Task: estimate the LAK on r²SCAN geometries result for an O atom (bonded to 3 Ga; 3.02 Å from the defect) at interstitial H (charge -1; as H on metal; nearest metals Ga at 1.7 Å, In at 1.9 Å, In at 2.4 Å, Ga at 2.9 Å and Ga at 3.4 Å) in amorphous oxide of In and Ga in the atomic ratio 1:2 (remark: such values missed their lab check; a learned potential made the glass; usually not the lowest form at this charge).
Answer: electric quadrupole coupling constant C_Q of the O-17 nucleus 5.59 MHz

Task: estimate the LAK on r²SCAN geometries result for an O atom (bonded to 3 In and 1 Ga; 3.57 Å from the defect) at an O vacancy (charge 0; the missing O was bonded to 3 In and 1 Ga; nearest metals Ga at 1.6 Å, In at 2.1 Å, In at 2.6 Å, In at 2.6 Å and Ga at 3.6 Å) in amorphous In-Ga oxide (In:Ga = 1:1) (remark: such values missed their lab check; a learned potential made the glass).
Answer: electric quadrupole coupling constant C_Q of the O-17 nucleus -2.20 MHz

Q: What does B2GP-PLYP-D3(BJ)//ωB97X-D3(BJ) give for gaseous Cu(dmae)2 (name: bis(2-dimethylaminoethoxo)copper) (remark: not checked against measurements)?
A: The IP_vert is 6.38 eV, the ionization energy (adiabatic) is 6.09 eV and the adiabatic electron affinity including structural rearrangement of the anion is 1.42 eV.

Task: estimate the r²SCAN ΔSCF result for a Ti atom (bonded to 5 N at 2.04 to 2.13 Å and 1 O at 2.24 Å; bonded to the added O; 2.3 Å into the electrode from the electrode's outer plane that the polarization points away from) at O on N's site (3.5 Å into the electrode from the electrode's outer plane that the polarization points towards) in a stack of orthorhombic Hf0.5Zr0.5O2 between TiN(111) electrodes (remark: atoms' shifts narrowly missed their lab check; one small model of the interface; the stack's own moments are left out).
Answer: EB(Ti 2p, with defect) − EB(Ti 2p, same atom without defect) -0.08 eV

Task: estimate the RPBE result for trivalent Si center back-bonded to two Si atoms and one O atom near the Si(001)/HfO2 interface (0.4 Å into the Si from interface 1, the upper (001) face of Si against HfO2, total charge 0, reaction: Si-H → bare Si + H in a nearby bond) (remark: one path at one site in one model; the products have a lower arrangement; the same calculation in HSE06 missed its lab check).
Answer: energy of the transition state relative to the final state 0.07 eV and EFS − EIS 2.50 eV

Task: estimate the DFT-PBEsol result for Ba,Mo-codoped polar orthorhombic HfO2 (Pca2₁) with 3.12% Ba and 3.12% Mo on the cation sites (zero external stress, random alloy modelled by one Hf30BaMoO64 SQS) (remark: not checked against measurements; uncertain, as one strain is very soft).
Answer: VRH bulk modulus 192 GPa and polycrystalline shear modulus in the Hill approximation 100 GPa

Q: What does r²SCAN+rVV10 give for the reaction Hf-O + H2 → Hf-H + H-O of one molecule with one Hf-O bond in HfAl2O5 with an amorphous structure (breaking one 1.93 Å bond, chosen for its low saddle-point energy, between an attacked Hf with 7 O ligands and a leaving O linking 2 Hf at an angle of 150°) (remark: not checked against measurements; a learned potential made the glass; the search is unsure in glasses with a metal)?
A: The initial-state energy (molecule next to the bond) referenced to the free gas and the bare glass is 0.54 eV.

Q: What does optB88-vdW//rev-vdW-DF2 give for MoOCl4* → MoOCl3* + Cl* on Si-terminated tetragonal MoSi2(112) with 6.5 Cl/nm² preadsorbed (simulation cell of 1.24 nm² in the surface plane) (remark: the same calculation in rev-vdW-DF2 missed its lab check on clean surfaces' barriers; the surface itself rearranges; the layer rearranges into a higher form than its reference, and a lower one may exist; an adsorbed state may be short-lived; the saddle has no imaginary mode on a rigid slab; may include a further rebuilding of the surface)?
A: The transition-state energy relative to the adsorbed reactant is 0.83 eV.

Task: estimate the DFT-r2SCAN result for the B-Hf pair (B_Al–Hf_Al) in wurtzite AlN (charge +1, C1 symmetry, atom: the defect's B, with 4 N as neighbours).
Answer: on-site IFC along the stiffest principal axis (rest of the lattice fixed) 17.1 eV/Å², intermediate principal value of the onsite force-constant tensor Φii (all other atoms clamped) 15.3 eV/Å² and smallest eigenvalue of the on-site force-constant matrix with all other atoms held fixed 13.5 eV/Å²

Task: estimate the DFT-r2SCAN result for C at the O position (C_O) in corundum (Al2O3) (total magnetic moment 1 μB for q = +1 and 2 μB for q = 0) (remark: one charge is never the lowest (negative U); a lower electronic state was found; one vibration describes it poorly; such values missed their lab check).
Answer: Huang–Rhys factor on the q = +1 potential energy surface, starting from the q = 0 structure 20, ħΩ (charge +1, +1/0 configuration coordinate) 67 meV, Huang–Rhys factor on the q = 0 potential energy surface, starting from the q = +1 structure 85 and ħΩ (charge 0, +1/0 configuration coordinate) 54 meV

Q: What does DFT-HSE06 give for Al on Hf's site next to interstitial Cu in monoclinic HfO2 [P21/c] (charge +3, spin 1/2, about C1 symmetry, nucleus: Al with 6 O at 1.85 to 2.18 Å and 1 Cu at 2.53 Å, part of the defect, 2.96 Å from the atom with the most spin)?
A: The ²⁷Al nuclear quadrupole coupling constant (NQCC) is 5.39 MHz, the electric field gradient asymmetry parameter is 0.32, the Voronoi spin population of the atom is -0.003 electrons, the p-orbital spin population in the atom's PAW sphere is -0.001 electrons and the atomic d spin population ρd (PAW sphere) is -0.001 electrons.

Task: estimate the DFT-r2SCAN result for the bound H–vacancy pair, with the vacancy on the Ni site, in NiSi2 [Fm-3m, cubic] (H at a site neighboring 2 Si).
Answer: H vibrational energy ħω (lowest of three modes, frozen host lattice) 58 meV, intermediate ħω of the three localized H modes in a rigid host lattice 111 meV and highest vibrational mode energy ħω of H (host atoms fixed) 160 meV

Q: What does r²SCAN+rVV10 give for the Pd(111) surface carrying 5.1 adsorbed fluorine atoms per nm², with no termination before adsorption (lateral cell area of 0.79 nm²) (remark: its electronic state is in doubt; r2SCAN+rVV10's magnetism here may be an artefact; this method missed its lab check on level shifts)?
A: The vacuum level relative to the Fermi level is 6.58 eV and the work function change relative to the unmodified surface is 1.32 eV.

Q: What does PBEsol on r²SCAN geometries give for Pd migration by the vacancy mechanism in W2C [P-31m] (on W's site, paired with a vacancy of W) (remark: not checked against measurements; activation energies built on it missed their lab check)?
A: The migration barrier Em (∥ [001]) is 3.03 eV, the upper limit on the migration energy for diffusion in all three dimensions is 3.41 eV and the highest saddle-point energy for solute jumps, relative to the most stable solute–vacancy pair is 1.42 eV.

Task: estimate the r²SCAN+rVV10//rev-vdW-DF2 result for Ta(CH3OH)(CH3O)4(NH)* dissociation into Ta(CH3O)4(NH)* + CH3OH* on the nitrogen-terminated (10-11) surface of ε-TaN (remark: this method puts whole depositions too far uphill).
Answer: ΔE_rxn (species adsorbed separately) -1.42 eV

Q: What does r²SCAN+rVV10 give for polar orthorhombic (Pca21) HfO2 with Sr on 6.25% of the cation sites and W on 6.25% of the cation sites (stress-free, one quasi-random Hf28Sr2W2O64 cell, uniform polarization reversal with the polar and spacer layers swapping roles) (remark: not checked against measurements; another path to the same state is lower)?
A: The ferroelectric switching energy barrier is 53.0 meV per formula unit.

Q: What does DD-RSH-CAM give for K at the B position (K_B) in Al7BN8 [Cm, monoclinic] (ordered alloy) (remark: not converged with the cell's size)?
A: The (2−/−) defect level above the top of the valence band is 2.06 eV and the (2−/−) defect level below the bottom of the conduction band is 3.83 eV.

Q: What does r²SCAN+rVV10 on rescaled r²SCAN geometries give for interstitial He in CoSi [P213] (another low site, He next to 3 Si and 4 Co, 1.66 Å from the nearest ideal Si site) (remark: not checked against measurements)?
A: The relative energy E_rel with respect to the site most favoured by r2SCAN (He with 2 Co and 1 Si neighbours, no zero-point correction) is 0.01 eV.

Task: estimate the LAK on r²SCAN geometries result for an O atom (bonded to 3 In; to 4 In without the defect; 2.35 Å from the defect) at an O vacancy (charge +2; the missing O was bonded to 3 In; nearest metals In at 2.0 Å, In at 2.5 Å, In at 3.4 Å, In at 3.5 Å and In at 3.7 Å) in amorphous oxide of In and Zn in the atomic ratio 2:1 (remark: such values missed their lab check; a learned potential made the glass).
Answer: electric quadrupole coupling constant C_Q of the O-17 nucleus 4.66 MHz

Q: What does PBEsol on HSE06 geometries give for the Ge-Zr pair (Ge_Y–Zr_Y) in bixbyite Y2O3 (charge +1, spin 1/2, on the Y site with 6 O at a mean 2.28 Å and the Y site with 6 O at a mean 2.28 Å, about C1 symmetry, nucleus: Ge with 3 O at 1.84 to 1.90 Å, part of the defect and with the most spin) (remark: this charge is never the stable one; the isotropic part lacks core polarization)?
A: The a_iso(⁷³Ge) is -781 MHz and the uniaxial part (A∥ − A_iso)/2 of the Ge-73 hyperfine tensor is -13.0 MHz.

Task: estimate the transition-state theory on HSE06-D3(BJ)//r²SCAN+rVV10 with a ωB97M-V cluster correction result for the etch step (*Si)3SiBr + H2O(g) → (*Si)2SiBr(OH) + *SiH (H2O breaking the Si-Si back bond) on Si(111), with one Br on each top Si atom (1.15 nm² cell) (remark: r2SCAN+rVV10 missed its lab check on barriers; a higher saddle may lie on the way).
Answer: decadic logarithm of the barrier-crossing rate constant in s⁻¹ from the adsorbed state at 25 °C -37.9

Task: estimate the rev-vdW-DF2 result for the dissociation of SiH3I* into SiH2I* and H* on the Si-terminated HfSi(210) surface (lattice parameters b < c < a) (remark: not checked against measurements).
Answer: ΔE_rxn (species adsorbed separately) 0.05 eV

Task: estimate the transition-state theory on r²SCAN+rVV10 result for the reaction Ge-Ge + HF → Ge-F + H-Ge of one molecule with one Ge-Ge bond in GeSe with an amorphous structure (reaction at one typical bond 2.55 Å long, with 2 Se and 2 Ge around the attacked germanium and 3 Se and 1 Ge around the outgoing one, whose remaining bonds lie 105°, 115° and 132° from the reacting bond) (remark: not checked against measurements; a learned potential made the glass; no tunnelling or back reaction).
Answer: log10 of the attempt frequency in s⁻¹ at 25 °C, including the zero-point energy factor 14.0, log10 rate coefficient (s⁻¹, molecule already at the bond, 400 °C) 6.1, log10(r/s⁻¹) for the per-bond rate r at 400 °C and an equilibrium gas pressure of 1 bar -3.3, log10 of the attempt frequency in s⁻¹ at 400 °C, including the zero-point energy factor 13.5, log10 rate coefficient (s⁻¹, molecule already at the bond, 900 °C) 9.1 and log10(r/s⁻¹) for the per-bond rate r at 900 °C and an equilibrium gas pressure of 1 bar 0.7

Q: What does r²SCAN+rVV10 give for the reaction O-H* + SiH3(NiPr2) → O-SiH3* + HNiPr2 (first ligand exchange) on α-quartz SiO2(0001) with 9.7 geminal silanols per nm² (1.44 nm² cell)?
A: The d_Si-O (new bond, final state) is 1.66 Å.